| compound | symmetry | case | method | remark | result |
|---|---|---|---|---|---|
| Ta5Pt | C2/m | - | HSE | - | lowest optical phonon at the zone centre (negative if imaginary) 100.9 cm⁻¹ |
| Ti3MoCuNi | I4/mmm | biaxially strained by +2% in the (110) plane | GGA-PBEsol | - | volume 14 Å³ per atom |
| CaB2HfO6 | R-3c | biaxially strained by -2.4% in the (0001) plane | SevenNet-0 (machine-learned potential) | - | energy relative to the unstrained cell 9.637 meV/atom; mean in-plane stress, positive in tension -5.606 GPa |
| TiV3 | Fm-3m | - | r²SCAN | - | volume 14 Å³ per atom |
| MgCu2SiS2Se2 | Fmm2 | - | SOGGA11 | doubtful: it includes the strain energy of another functional's geometry | formation energy -0.5 eV per atom |
| Ag2CdSnS3Se | Cm | - | HISS | - | transverse speed of sound in a polycrystal 1.811 km/s; elastic Debye temperature 206.9 K |
| Ti2VSi6 | C222 | - | GGA-PBEsol | - | formation energy -0.6 eV per atom |
| CrFeCoPb | F-43m | - | PET-OMat-S (machine-learned potential) | - | lowest optical phonon at the zone centre (negative if imaginary) 170.1 cm⁻¹ |
| Hf2SiN | P63/mmc | - | HSE | without LO-TO splitting | highest zone-center phonon frequency 535 cm⁻¹ |
| Mg4Bi2AsPO12 | Amm2 | - | GGA-PBEsol | doubtful: the cell and its end members may not have kept one structure | energy of mixing from Mg2BiPO6 and Mg2BiAsO6 in the Cmcm structure 2.871 meV/atom |
| PrAgO | P4/nmm | - | MACE-MPA-0 (machine-learned potential) | - | lowest optical phonon at the zone centre (negative if imaginary) 43.94 cm⁻¹ |
| ordered Mg0.5Cd0.25Zn0.25Se | Amm2 | - | DD-r²SCANH | - | calculated band gap 3.2 eV |